Relaxed structures from a DFT study of these cases:
- N on C's site with added H near the interface of nitrided SiO2 on the polar faces of 4H-SiC
- N on C's site near the interface of nitrided SiO2 on the polar faces of 4H-SiC

They can include metastable forms and reference structures, such as a clean host or a free molecule. Learned potentials proposed many of the starting structures, and made any amorphous part.

A periodic cell (C82H4N14O62Si122, charge +1, net moment 1 μB), relaxed in r2SCAN:
284
Lattice="11.0972 0 0 -0.4268 11.089 0 -0.4669 -0.38 26.8402" pbc="T T T"
C 7.991 0.705 0.548
C 2.031 2.064 0.72
C 3.29 7.291 0.702
C 0.212 7.955 0.695
C 10.134 2.945 0.802
C 6.346 6.519 0.762
N 5.011 1.383 0.928
C 1.22 5.063 0.869
N 8.38 8.791 0.892
N 5.411 9.57 0.871
N 2.455 10.255 0.948
N 10.549 10.976 0.903
N 7.101 3.614 0.978
N 4.199 4.29 0.979
N 9.257 5.83 1.013
Si 9.734 1.141 1.31
Si 5.033 7.857 1.281
Si 1.999 8.556 1.334
Si 10.051 9.295 1.299
Si 7.109 10.012 1.254
Si 1.582 0.33 1.363
Si 6.687 1.908 1.352
Si 3.763 2.594 1.363
Si 0.768 3.337 1.428
Si 8.783 4.141 1.434
Si 5.848 4.781 1.441
Si 2.95 5.519 1.431
Si 8.055 7.081 1.406
Si 4.145 10.764 1.362
Si -0.152 6.255 1.47
C 9.69 1.14 3.217
C 6.717 1.863 3.247
C 5.001 7.777 3.201
C 1.999 8.502 3.234
C 10.132 9.245 3.216
C 7.135 10.034 3.188
C 1.584 0.385 3.255
C 3.719 2.597 3.264
C 0.752 3.34 3.298
C 8.838 4.094 3.304
C 5.862 4.832 3.31
C 2.889 5.568 3.301
C -0.112 6.292 3.323
C 7.987 7.062 3.284
C 4.15 10.739 3.252
Si 8.844 10.495 3.844
Si 6.285 0.147 3.876
Si 3.294 0.876 3.89
Si 0.306 1.611 3.885
Si 8.414 2.359 3.889
Si 5.433 3.094 3.901
Si 2.46 3.833 3.916
Si 10.554 4.567 3.925
Si 7.564 5.333 3.924
Si 4.59 6.067 3.907
Si 1.598 6.791 3.908
Si 9.697 7.544 3.905
Si 6.706 8.303 3.858
Si 3.719 9.011 3.859
Si 0.729 9.745 3.872
C 6.287 0.146 5.781
C 3.3 0.88 5.789
C 0.308 1.615 5.782
C 8.42 2.359 5.788
C 5.439 3.098 5.796
C 2.455 3.839 5.806
C 10.557 4.576 5.81
C 7.565 5.329 5.81
C 4.588 6.066 5.801
C 1.597 6.796 5.802
C 9.697 7.543 5.796
C 6.702 8.288 5.773
C 3.724 9.01 5.769
C 0.737 9.745 5.774
C 8.844 10.49 5.755
Si 1.591 0.38 6.392
Si 9.697 1.12 6.392
Si 6.717 1.867 6.415
Si 3.735 2.605 6.413
Si 0.743 3.341 6.41
Si 8.842 4.089 6.408
Si 5.861 4.826 6.423
Si 2.883 5.567 6.417
Si -0.118 6.31 6.41
Si 7.987 7.056 6.412
Si 5.002 7.788 6.413
Si 2.022 8.521 6.405
Si 10.124 9.268 6.397
Si 7.137 10.006 6.398
Si 4.154 10.736 6.4
C 1.596 0.38 8.28
C 9.699 1.12 8.28
C 6.72 1.873 8.314
C 3.74 2.609 8.302
C 0.743 3.345 8.301
C 8.841 4.096 8.29
C 5.858 4.822 8.321
C 2.883 5.566 8.308
C -0.121 6.321 8.3
C 7.988 7.051 8.311
C 4.998 7.78 8.314
C 2.025 8.524 8.305
C 10.125 9.275 8.293
C 7.137 10.002 8.299
C 4.158 10.736 8.301
Si -0.107 -0.092 8.919
Si 7.997 0.635 8.931
Si 5.012 1.372 8.933
Si 2.039 2.094 8.898
Si 10.107 2.85 8.882
Si 7.149 3.601 8.948
Si 1.17 5.094 8.901
Si 9.272 5.813 8.927
Si 6.28 6.549 8.938
Si 0.311 8.053 8.915
Si 8.421 8.779 8.927
Si 5.432 9.499 8.934
Si 2.45 10.249 8.926
Si 4.154 4.332 8.953
Si 3.291 7.284 8.952
C 10.102 2.846 10.748
C -0.098 -0.08 10.827
C 8 0.634 10.835
C 5.014 1.368 10.835
C 2.045 2.088 10.775
C 1.157 5.109 10.784
C 9.281 5.819 10.839
C 6.28 6.542 10.837
C 0.309 8.08 10.817
C 8.423 8.783 10.828
C 5.425 9.478 10.84
C 2.452 10.243 10.833
C 7.167 3.608 10.863
C 4.152 4.33 10.875
C 3.27 7.271 10.885
Si 0.727 3.345 11.231
Si 9.717 1.146 11.437
Si 6.721 1.875 11.449
Si -0.108 6.362 11.396
Si 7.988 7.056 11.433
Si 10.121 9.307 11.448
Si 7.127 9.998 11.449
Si 4.163 10.726 11.448
Si 1.612 0.387 11.47
Si 3.724 2.591 11.461
Si 8.905 4.079 11.478
Si 5.874 4.823 11.489
Si 2.835 5.529 11.507
Si 4.991 7.742 11.475
Si 2.001 8.533 11.455
C 0.75 3.252 12.977
C 9.734 1.156 13.341
C 6.705 1.869 13.322
C -0.194 6.516 13.283
C 7.974 7.064 13.306
N 1.997 8.61 13.257
C 7.113 9.992 13.341
C 4.156 10.671 13.349
C 3.735 2.55 13.37
C 5.902 4.82 13.407
H 10.221 5.663 13.397
C 4.93 7.691 13.388
C 10.119 9.367 13.364
C 1.643 0.333 13.452
C 8.953 4.047 13.453
C 2.803 5.419 13.469
Si 0.407 1.666 13.899
Si 2.268 3.586 13.936
Si 9.612 7.707 13.941
Si 3.654 8.947 13.87
Si 8.798 10.563 13.945
Si 6.268 0.139 13.956
Si 3.367 0.834 14.005
Si 8.417 2.338 13.954
Si 5.447 3.106 14.007
Si 7.653 5.332 13.957
Si 6.658 8.256 13.969
Si 0.749 9.692 14.018
Si 4.536 5.941 14.081
Si -0.271 4.034 14.275
Si 1.351 6.22 14.265
C 0.866 2.881 15.332
H 6.655 8.249 15.45
O 3.424 8.776 15.467
O 3.651 0.922 15.631
O 8.402 2.168 15.591
O 7.872 5.483 15.573
O 8.556 10.721 15.583
N 6.306 0.39 15.698
O 4.539 5.669 15.719
N 9.48 7.777 15.661
N 0.761 9.298 15.739
N 5.374 3.088 15.765
N 1.558 6.633 15.926
Si 7.926 0.729 16.215
Si 5.06 1.442 16.306
Si 2.11 8.293 16.268
H 0.907 2.745 16.41
Si 8.916 6.348 16.45
O 10.255 5.408 16.736
Si -0.614 8.755 16.683
Si 5.008 4.48 16.757
Si 0.515 6.18 17.26
O 6.112 5.165 17.737
O -0.014 7.649 17.722
O 7.915 0.842 17.789
O 3.903 3.908 17.837
O 8.165 6.833 17.764
O 2.582 8.311 17.788
O 9.856 9.74 17.788
O 4.901 1.497 17.917
Si 6.833 6.362 18.553
O 1.085 5.592 18.662
O 5.882 7.663 18.713
Si 3.978 2.562 18.759
O 0.198 0.712 18.907
O 2.493 1.955 18.931
O 1.963 10.375 19.211
Si 9.996 10.462 19.232
Si 7.596 0.337 19.286
Si 2.415 8.823 19.308
O 5.962 10.339 19.308
Si 1.692 0.717 19.549
Si 5.472 8.844 19.752
O 8.517 10.7 19.755
O 7.413 5.827 19.952
O 3.877 8.809 19.979
O 7.427 1.686 20.15
O 10.105 6.218 20.138
Si 0.642 6.355 20.073
O 1.392 7.813 20.068
O 4.593 2.77 20.225
O -0.383 9.797 20.563
O 8.9 3.876 20.838
Si 8.774 5.504 20.769
O 1.497 0.792 21.167
O 6.165 8.469 21.151
Si 7.904 2.691 21.34
O 1.17 5.646 21.424
Si 5.106 2.601 21.749
Si 0.218 10.65 21.837
O 6.528 3.373 21.878
O 5.425 1.063 22.168
O 8.562 6.091 22.245
O 7.59 10.422 22.16
O 8.636 1.838 22.508
Si 6.592 9.207 22.51
O 10.524 0.069 22.745
O 3.969 3.123 22.754
O 1.238 9.872 22.826
Si 8.966 0.327 23.001
Si 1.284 5.78 23.029
O 5.313 9.807 23.284
O 7.336 8.148 23.428
Si 7.719 6.595 23.506
O 2.347 6.917 23.455
Si 5.269 0.234 23.553
O 1.819 4.369 23.576
O 6.387 5.692 23.675
O -0.109 6.139 23.749
O 3.705 0.213 23.874
Si 3.178 3.657 24.05
Si 2.025 10.344 24.174
O 8.621 0.009 24.568
O 4.59 7.313 24.708
O 6.133 0.874 24.787
O 4.193 4.673 24.793
Si 5.291 5.854 24.841
O 8.622 6.54 24.826
Si 2.992 7.519 24.801
O 2.571 9.052 24.951
O 1.494 0.124 25.135
O 2.653 2.52 25.073
Si 10.114 6.057 25.109
O -0.052 2.163 25.21
O 8.271 2.366 25.351
Si 7.601 0.866 25.512
O 9.977 4.472 25.467
Si 1.421 1.649 25.684
Si 9.735 2.913 25.822
O 2.525 6.693 26.128
O -0.291 7.15 26.127
O 6.132 5.855 26.215
H 0.798 4.691 26.619

A periodic cell (C82H4N14O62Si122, charge +1, net moment 1 μB), relaxed in r2SCAN:
284
Lattice="11.0972 0 0 -0.4268 11.089 0 -0.4669 -0.38 26.8402" pbc="T T T"
C 7.985 0.7 0.547
C 2.026 2.058 0.715
C 3.286 7.286 0.696
C 0.208 7.946 0.687
C 10.128 2.938 0.799
C 6.341 6.512 0.755
N 5.004 1.376 0.927
C 1.214 5.056 0.867
N 8.373 8.784 0.89
N 5.404 9.564 0.869
N 2.448 10.248 0.945
N 10.542 10.969 0.901
N 7.094 3.606 0.976
N 4.192 4.283 0.976
N 9.249 5.822 1.01
Si 9.728 1.134 1.308
Si 5.027 7.85 1.277
Si 1.993 8.549 1.331
Si 10.045 9.287 1.294
Si 7.102 10.006 1.252
Si 1.575 0.323 1.359
Si 6.679 1.901 1.351
Si 3.756 2.587 1.362
Si 0.763 3.33 1.426
Si 8.776 4.134 1.431
Si 5.841 4.775 1.436
Si 2.944 5.513 1.427
Si 8.048 7.074 1.403
Si 4.138 10.756 1.36
Si -0.159 6.247 1.465
C 9.682 1.133 3.216
C 6.708 1.855 3.246
C 4.993 7.769 3.199
C 1.991 8.495 3.232
C 10.124 9.237 3.212
C 7.127 10.026 3.187
C 1.576 0.377 3.252
C 3.711 2.59 3.262
C 0.744 3.332 3.297
C 8.83 4.086 3.302
C 5.854 4.826 3.306
C 2.881 5.561 3.298
C -0.121 6.285 3.32
C 7.979 7.054 3.282
C 4.141 10.732 3.251
Si 8.836 10.486 3.842
Si 6.275 0.139 3.874
Si 3.285 0.868 3.889
Si 0.298 1.603 3.884
Si 8.405 2.352 3.888
Si 5.424 3.087 3.899
Si 2.451 3.827 3.913
Si 10.545 4.559 3.923
Si 7.555 5.326 3.921
Si 4.581 6.06 3.905
Si 1.589 6.783 3.906
Si 9.689 7.535 3.903
Si 6.698 8.295 3.857
Si 3.71 9.004 3.858
Si 0.721 9.738 3.87
C 6.275 0.137 5.781
C 3.289 0.872 5.789
C 0.298 1.606 5.782
C 8.409 2.35 5.786
C 5.428 3.091 5.794
C 2.444 3.832 5.803
C 10.546 4.567 5.808
C 7.555 5.321 5.808
C 4.576 6.059 5.799
C 1.585 6.787 5.802
C 9.687 7.534 5.796
C 6.693 8.279 5.772
C 3.712 9.002 5.77
C 0.726 9.736 5.774
C 8.834 10.48 5.754
Si 1.581 0.372 6.394
Si 9.686 1.111 6.39
Si 6.704 1.859 6.412
Si 3.723 2.598 6.411
Si 0.732 3.334 6.409
Si 8.831 4.081 6.408
Si 5.849 4.82 6.42
Si 2.871 5.559 6.416
Si -0.13 6.301 6.411
Si 7.976 7.047 6.413
Si 4.992 7.78 6.411
Si 2.009 8.511 6.406
Si 10.114 9.258 6.398
Si 7.127 9.997 6.397
Si 4.141 10.728 6.401
C 1.585 0.37 8.285
C 9.685 1.109 8.277
C 6.703 1.862 8.31
C 3.725 2.602 8.3
C 0.73 3.337 8.299
C 8.826 4.086 8.289
C 5.845 4.817 8.317
C 2.87 5.558 8.309
C -0.134 6.309 8.301
C 7.977 7.042 8.313
C 4.987 7.772 8.314
C 2.01 8.511 8.31
C 10.114 9.264 8.297
C 7.125 9.992 8.298
C 4.141 10.726 8.306
Si -0.121 -0.101 8.918
Si 7.982 0.627 8.928
Si 4.994 1.367 8.932
Si 2.024 2.088 8.9
Si 10.094 2.84 8.879
Si 7.131 3.591 8.942
Si 1.156 5.085 8.906
Si 9.261 5.802 8.934
Si 6.269 6.542 8.94
Si 3.282 7.274 8.948
Si 0.295 8.036 8.923
Si 8.409 8.77 8.928
Si 5.42 9.492 8.934
Si 2.434 10.233 8.93
Si 4.141 4.324 8.951
C 10.085 2.835 10.74
C -0.111 -0.089 10.823
C 7.981 0.627 10.832
C 4.986 1.364 10.833
C 2.026 2.082 10.779
C 7.14 3.596 10.847
C 1.146 5.099 10.787
C 9.265 5.801 10.846
C 6.269 6.538 10.843
C 0.29 8.053 10.835
C 8.412 8.775 10.831
C 5.412 9.475 10.841
C 4.14 4.325 10.871
C 3.267 7.262 10.884
C 2.434 10.222 10.855
Si 0.704 3.339 11.241
Si 9.7 1.138 11.432
Si 6.694 1.867 11.44
Si -0.13 6.323 11.444
Si 7.983 7.045 11.438
Si 1.988 8.502 11.436
Si 10.109 9.301 11.449
Si 7.116 9.993 11.45
Si 4.15 10.724 11.444
Si 1.594 0.381 11.465
Si 3.699 2.596 11.469
Si 8.875 4.057 11.473
Si 5.863 4.816 11.488
Si 2.829 5.52 11.504
Si 4.986 7.743 11.483
C 0.705 3.269 12.987
C 9.715 1.147 13.332
C 6.66 1.854 13.312
C -0.098 6.595 13.312
C 7.986 7.055 13.309
N 1.999 8.499 13.343
C 7.099 9.989 13.343
C 4.132 10.689 13.338
C 1.64 0.326 13.432
C 3.689 2.592 13.381
C 8.882 4 13.398
C 5.898 4.822 13.408
C 4.938 7.703 13.409
C 10.106 9.371 13.364
C 2.792 5.485 13.462
Si 0.397 1.668 13.898
Si 8.371 2.318 13.925
Si 7.667 5.315 13.949
H -0.405 5.668 13.876
Si 9.632 7.694 13.936
Si 3.704 8.984 13.907
Si 8.782 10.564 13.944
Si 6.249 0.137 13.955
Si 3.347 0.865 14.005
Si 5.42 3.113 14.005
Si 2.198 3.654 13.957
Si 6.678 8.25 13.978
Si 0.704 9.739 14.048
Si 4.54 5.939 14.077
Si 1.571 6.744 14.083
Si 10.677 3.959 14.28
C 0.815 2.864 15.33
H 6.674 8.243 15.459
O 3.431 8.924 15.498
O 3.638 0.934 15.629
O 8.373 2.163 15.567
O 7.948 5.46 15.56
O 8.543 10.72 15.582
N 6.288 0.385 15.698
O 4.54 5.669 15.714
N 9.502 7.795 15.656
N 5.369 3.089 15.764
N 1.617 6.808 15.843
N 0.74 9.416 15.766
Si 7.911 0.729 16.211
Si 5.048 1.447 16.308
Si 2.116 8.439 16.311
H 0.847 2.716 16.407
Si 8.973 6.347 16.441
Si -0.63 8.8 16.684
Si 5.019 4.487 16.753
O 10.338 5.47 16.751
Si 0.602 6.269 17.191
O 6.138 5.178 17.711
O 8.201 6.832 17.744
O 0.058 7.724 17.698
O 7.906 0.853 17.784
O 3.925 3.927 17.849
O 2.616 8.444 17.815
O 9.798 9.737 17.807
O 4.887 1.501 17.919
Si 6.87 6.366 18.532
O 1.176 5.681 18.602
O 5.927 7.673 18.705
Si 3.994 2.584 18.772
O 0.257 0.691 18.86
O 2.503 2.004 18.975
Si 10.012 10.485 19.229
Si 7.612 0.372 19.294
O 6.006 10.343 19.331
O 2.05 10.435 19.337
Si 2.461 8.873 19.362
Si 1.71 0.757 19.585
Si 5.521 8.841 19.76
O 8.558 10.796 19.783
O 7.452 5.817 19.924
Si 0.69 6.381 20.035
O 3.93 8.795 20.01
O 7.429 1.728 20.144
O 10.151 6.214 20.104
O 1.422 7.85 20.076
O 4.634 2.792 20.227
O -0.37 9.815 20.557
Si 8.814 5.52 20.752
O 8.933 3.893 20.86
O 1.432 0.857 21.188
O 6.219 8.449 21.153
Si 7.928 2.709 21.348
O 1.206 5.662 21.391
Si 5.137 2.61 21.753
Si 0.213 10.667 21.84
O 6.555 3.384 21.903
O 5.45 1.067 22.159
O 8.578 6.141 22.213
O 7.587 10.432 22.16
O 8.662 1.838 22.503
Si 6.605 9.207 22.514
O 10.522 0.035 22.774
O 3.991 3.114 22.757
O 1.262 9.891 22.801
Si 8.968 0.326 23.006
Si 1.303 5.782 23
O 5.309 9.804 23.264
O 2.356 6.922 23.444
Si 5.279 0.234 23.54
O 1.839 4.37 23.541
Si 7.734 6.609 23.491
O 7.348 8.165 23.451
O 6.4 5.707 23.662
O -0.092 6.124 23.73
O 3.714 0.225 23.86
Si 3.19 3.659 24.041
Si 2.037 10.353 24.159
O 8.617 0.008 24.572
O 4.596 7.316 24.703
O 6.133 0.868 24.784
O 4.204 4.678 24.781
Si 5.303 5.859 24.829
O 8.64 6.529 24.806
Si 2.999 7.523 24.793
O 2.58 9.058 24.936
O 1.505 0.127 25.124
O 2.648 2.532 25.07
Si 10.13 6.047 25.092
O -0.056 2.153 25.207
O 8.267 2.366 25.349
Si 7.597 0.865 25.514
O 9.986 4.466 25.461
Si 1.423 1.65 25.677
Si 9.733 2.908 25.818
O 2.526 6.699 26.119
O -0.286 7.142 26.118
O 6.138 5.855 26.208
H 0.792 4.681 26.617

A periodic cell (C82H4N14O62Si122, charge -1, net moment 1 μB), relaxed in r2SCAN:
284
Lattice="11.0972 0 0 -0.4268 11.089 0 -0.4669 -0.38 26.8402" pbc="T T T"
C 7.989 0.709 0.541
C 2.028 2.068 0.714
C 3.286 7.296 0.706
C 0.206 7.958 0.698
C 10.131 2.948 0.798
C 6.342 6.522 0.762
N 5.007 1.386 0.922
C 1.216 5.067 0.864
N 8.378 8.793 0.887
N 5.407 9.572 0.865
N 2.451 10.257 0.941
N 10.545 10.978 0.898
N 7.097 3.617 0.971
N 4.195 4.293 0.973
N 9.253 5.833 1.006
Si 9.731 1.143 1.311
Si 5.029 7.859 1.286
Si 1.994 8.559 1.341
Si 10.047 9.297 1.307
Si 7.106 10.013 1.257
Si 1.578 0.332 1.365
Si 6.683 1.911 1.353
Si 3.76 2.597 1.367
Si 0.765 3.341 1.43
Si 8.779 4.144 1.437
Si 5.844 4.784 1.444
Si 2.945 5.521 1.434
Si 8.051 7.083 1.411
Si 4.141 10.765 1.364
Si -0.156 6.258 1.475
C 1.581 0.387 3.249
C 9.687 1.142 3.211
C 6.714 1.864 3.239
C 4.997 7.778 3.197
C 1.994 8.504 3.232
C 10.128 9.247 3.214
C 7.133 10.035 3.181
C 4.145 10.741 3.246
C 3.715 2.599 3.259
C 0.749 3.342 3.293
C 8.835 4.096 3.299
C 5.858 4.834 3.306
C 2.884 5.569 3.297
C -0.116 6.293 3.32
C 7.984 7.063 3.281
Si 8.841 10.497 3.85
Si 6.282 0.147 3.876
Si 3.291 0.877 3.894
Si 0.303 1.614 3.891
Si 8.411 2.361 3.893
Si 5.428 3.094 3.905
Si 2.456 3.835 3.922
Si 10.551 4.568 3.932
Si 7.56 5.334 3.929
Si 4.584 6.068 3.912
Si 1.594 6.792 3.914
Si 9.694 7.545 3.912
Si 6.703 8.304 3.863
Si 3.715 9.012 3.864
Si 0.726 9.748 3.879
C 6.285 0.144 5.768
C 3.296 0.88 5.783
C 0.305 1.617 5.778
C 8.418 2.359 5.78
C 5.434 3.096 5.789
C 2.45 3.839 5.803
C 10.554 4.576 5.806
C 7.562 5.328 5.804
C 4.58 6.067 5.795
C 1.593 6.795 5.798
C 9.695 7.542 5.793
C 6.699 8.288 5.766
C 3.72 9.009 5.762
C 0.734 9.747 5.771
C 8.842 10.492 5.75
Si 1.588 0.384 6.404
Si 9.696 1.123 6.402
Si 6.714 1.864 6.414
Si 3.729 2.604 6.425
Si 0.739 3.343 6.426
Si 8.84 4.088 6.42
Si 5.853 4.827 6.426
Si 2.876 5.567 6.43
Si -0.12 6.309 6.424
Si 7.983 7.055 6.418
Si 4.997 7.787 6.419
Si 2.018 8.519 6.414
Si 10.122 9.268 6.407
Si 7.135 10.007 6.403
Si 4.153 10.735 6.401
C 1.594 0.384 8.279
C 9.7 1.123 8.278
C 6.718 1.865 8.292
C 3.733 2.606 8.302
C 0.739 3.347 8.301
C 8.836 4.093 8.287
C 5.847 4.824 8.303
C 2.873 5.563 8.309
C -0.121 6.317 8.299
C 7.984 7.052 8.299
C 4.994 7.777 8.306
C 2.022 8.52 8.298
C 10.125 9.274 8.288
C 7.138 10.002 8.29
C 4.159 10.732 8.283
Si -0.109 -0.092 8.931
Si 8 0.637 8.937
Si 5.014 1.367 8.93
Si 2.027 2.101 8.927
Si 10.11 2.854 8.91
Si 7.132 3.596 8.938
Si 1.163 5.088 8.937
Si 9.269 5.814 8.938
Si 6.278 6.545 8.94
Si 0.308 8.047 8.93
Si 8.42 8.777 8.931
Si 5.432 9.496 8.935
Si 2.451 10.248 8.924
Si 4.145 4.332 8.966
Si 3.286 7.278 8.966
C -0.095 -0.083 10.823
C 8.012 0.636 10.83
C 5.022 1.354 10.811
C 2.029 2.098 10.799
C 10.099 2.858 10.765
C 7.133 3.6 10.808
C 1.147 5.104 10.811
C 9.274 5.826 10.819
C 6.278 6.536 10.825
C 0.31 8.073 10.815
C 8.424 8.783 10.817
C 5.433 9.472 10.827
C 2.462 10.241 10.803
C 4.138 4.328 10.868
C 3.269 7.261 10.882
Si 0.704 3.358 11.346
Si 6.725 1.878 11.445
Si -0.118 6.356 11.447
Si 7.989 7.052 11.434
Si 7.136 10 11.448
Si 4.169 10.717 11.441
Si 1.621 0.375 11.471
Si 9.734 1.157 11.462
Si 3.736 2.578 11.452
Si 8.855 4.09 11.479
Si 5.862 4.813 11.486
Si 4.991 7.733 11.475
Si 2.006 8.534 11.454
Si 10.125 9.301 11.452
Si 2.822 5.519 11.56
C 0.769 3.244 13.096
N 2.029 8.654 13.21
C 6.738 1.857 13.311
C 3.803 2.501 13.324
C 8.79 4.071 13.306
C -0.203 6.468 13.3
C 7.967 7.075 13.297
C 7.13 9.994 13.331
C 4.183 10.653 13.333
C 1.669 0.29 13.405
C 9.775 1.164 13.36
C 5.866 4.829 13.397
H 10.257 5.565 13.413
C 4.936 7.686 13.375
C 10.126 9.349 13.359
C 2.802 5.386 13.504
Si 3.655 8.934 13.845
Si 6.287 0.145 13.931
Si 0.496 1.64 13.927
Si 8.472 2.408 13.924
Si 7.641 5.322 13.909
Si 9.638 7.664 13.922
Si 8.82 10.571 13.934
Si 3.385 0.808 13.975
Si 5.477 3.094 13.97
Si 2.361 3.509 13.951
Si 6.664 8.257 13.953
Si 0.774 9.667 13.979
Si 4.506 5.934 14.067
Si 1.22 5.919 14.405
Si 0.026 3.96 14.725
C 1.281 2.64 15.366
H 6.656 8.261 15.435
O 3.43 8.742 15.445
O 7.886 5.476 15.542
O 3.684 0.873 15.606
O 8.401 2.201 15.571
O 8.565 10.732 15.575
N 6.325 0.392 15.683
N 5.368 3.082 15.743
O 4.56 5.687 15.721
N 9.509 7.76 15.658
N 0.777 9.293 15.716
N 1.542 6.624 15.987
Si 7.942 0.761 16.173
Si 2.111 8.265 16.241
Si 5.07 1.433 16.272
H 1.493 2.381 16.397
Si 8.9 6.348 16.44
Si 5.012 4.478 16.723
Si -0.595 8.758 16.658
O 10.198 5.454 16.938
Si 0.5 6.219 17.311
O 6.107 5.144 17.743
O 8.09 6.901 17.709
O 7.926 0.868 17.76
O 3.909 3.912 17.823
O 0.003 7.71 17.767
O 2.597 8.349 17.775
O 9.87 9.777 17.752
O 4.896 1.491 17.895
Si 6.807 6.374 18.517
Si 3.984 2.565 18.725
O 1.1 5.632 18.712
O 5.823 7.65 18.721
O 0.182 0.747 18.916
O 2.492 1.978 18.934
Si 7.6 0.349 19.239
O 1.943 10.402 19.204
Si 9.993 10.479 19.196
Si 2.409 8.853 19.283
O 5.969 10.346 19.282
Si 1.682 0.744 19.537
Si 5.453 8.861 19.729
O 8.513 10.71 19.734
O 7.42 5.863 19.924
O 3.863 8.866 19.984
O 7.425 1.687 20.131
Si 0.646 6.404 20.088
O 1.407 7.856 20.097
O 4.593 2.765 20.207
O 10.105 6.269 20.17
O -0.397 9.818 20.547
Si 8.77 5.528 20.743
O 8.894 3.895 20.81
O 6.15 8.491 21.136
O 1.492 0.812 21.163
Si 7.903 2.703 21.305
O 1.166 5.678 21.439
Si 5.105 2.609 21.724
Si 0.21 10.666 21.813
O 6.527 3.381 21.858
O 7.589 10.434 22.149
O 5.426 1.076 22.164
O 8.543 6.076 22.239
O 8.635 1.856 22.485
Si 6.589 9.22 22.489
O 10.521 0.083 22.737
O 3.974 3.137 22.742
O 1.227 9.887 22.814
Si 8.962 0.346 22.982
Si 1.278 5.795 23.035
O 5.318 9.82 23.283
O 7.332 8.155 23.404
Si 5.269 0.246 23.544
Si 7.709 6.601 23.491
O 2.343 6.929 23.465
O 1.816 4.38 23.574
O 6.373 5.705 23.672
O -0.114 6.149 23.759
O 3.703 0.222 23.86
Si 3.177 3.665 24.037
Si 2.018 10.358 24.157
O 8.615 0.026 24.551
O 4.585 7.326 24.714
O 6.128 0.885 24.784
O 4.185 4.685 24.786
Si 5.283 5.865 24.841
O 8.611 6.55 24.814
Si 2.988 7.535 24.807
O 2.567 9.07 24.94
O 1.491 0.138 25.122
O 2.651 2.526 25.059
Si 10.1 6.065 25.112
O -0.053 2.177 25.206
O 8.269 2.374 25.345
Si 7.598 0.873 25.508
O 9.963 4.479 25.462
Si 1.42 1.659 25.681
Si 9.731 2.92 25.823
O 2.516 6.711 26.129
O -0.306 7.159 26.127
O 6.126 5.86 26.212
H 0.793 4.695 26.614
